We ran DFT (PBEsol) on Pca21-phase ZrO₂ doped with 3.12% Gd and 3.12% Ga (cation-site basis) and containing 1.56% compensating O vacancies (O-site basis) (zero stress, one Zr₃₀GdGaO₆₃ SQS supercell, coherent switching, oxygen moving across the cation planes, Pbcm pathway) (remark: not checked against measurements) and found that its switching barrier is 120.6 meV per formula unit, its energy of the reversed state relative to the start, with the dopants left in place is 3.5 meV per formula unit and its spontaneous polarization (half the charge switched along c) is 67.6 μC/cm².